amorphous InGaZnO4 (cooled at 3 K/ps), Ga atom (bonded to 4 O; 2.40 Å from the defect) at interstitial H (charge +1; as a hydroxyl; nearest metals Ga at 2.4 Å, In at 2.6 Å, Zn at 2.7 Å, Zn at 2.7 Å and Ga at 2.9 Å) by LAK on r2SCAN geometries (remark: such values missed their lab check; a learned potential made the glass; the sign means little, as η is near 1) → ⁷¹Ga quadrupole coupling C_Q (eQV_zz/h) -18.1 MHz
Sn2Y [Cmcm, #63], r2SCAN-optimized geometry with lattice parameters c < a < b by r2SCAN with spin–orbit coupling + Boltzmann transport with a constant relaxation time (remark: the same calculation in r2SCAN missed its lab check on Hall coefficients for a constant mean free path; the mean Hall coefficient's sign depends on the scattering that is assumed) → ordinary RH (B ∥ a, B → 0, 295 K) -1.05 ×10⁻¹⁰ m³/C, initial slope dρ_H/dB of the ordinary Hall resistivity for B ∥ b at 295 K (negative if electron-like) -0.656 ×10⁻¹⁰ m³/C, low-field ordinary Hall coefficient RH at 295 K for B ∥ c -0.788 ×10⁻¹⁰ m³/C, orientationally averaged weak-field ordinary Hall coefficient at 295 K -0.832 ×10⁻¹⁰ m³/C
amorphous In-Ga-Zn oxide (In:Ga:Zn = 3:1:1), In atom (neighbours O at 2.09, 2.12, 2.19, 2.21, 2.26 and 2.31 Å; nearest metal In at 3.16 Å; 2.73 Å from the defect) at interstitial H (charge +1; as a hydroxyl; nearest metals In at 2.5 Å, Ga at 2.6 Å, In at 2.7 Å, In at 2.7 Å and In at 2.8 Å) by HSE06 on r2SCAN geometries (remark: such values missed their lab check, which had only other elements; a learned potential made the glass) → quadrupole coupling constant C_Q of ¹¹⁵In 196 MHz, ηQ 0.66
(Ca, Hf)-codoped w-Al0.75Sc0.25N with Ca on 4.17% and Hf on 4.17% of cation sites, cell and ions relaxed to zero stress, single Al32Sc12Hf2Ca2N48 SQS cell by r2SCAN+rVV10 → CN_eff(Ca) 4.1, mean bond length around Ca 2.261 Å, CN_eff(N) 3.7, mean bond length around N 1.946 Å